r2SCAN predicts that an O atom (bonded to 3 Ga; 3.86 Å from the defect) at interstitial H (charge -1; as a hydroxyl; nearest metals Ga at 2.4 Å, Ga at 2.5 Å, Ga at 2.8 Å, Ga at 3.0 Å and Ga at 3.0 Å) in amorphous Ga2O3 (remark: not checked against measurements; a learned potential made the glass; metals trap two of the electrons; includes a lasting rearrangement of the glass; without the cell's charged background, about 0.2 eV higher per unit of positive charge; with the core hole its sign may differ) has an initial-state O 1s binding-energy shift (relative to its element's mean in the defect-free film) of 0.28 eV and an initial-state O 1s binding-energy shift (relative to the same atom without the defect) of -0.07 eV.

r2SCAN predicts that a P substitutional on Si (P_Si) in ZrSiO4 in I4_1/amd (overall spin moment 1 μB when the defect charge is 0, 0 μB when it is -1, metastable arrangement when it is 0) (remark: one charge is never the lowest (negative U); it has rearranged away from the named sites) has a mass-weighted displacement ΔQ between the charge states (0/-1) of 7.13 amu^½ Å and a largest displacement of an atom between the charge states (0/-1) of 0.99 Å.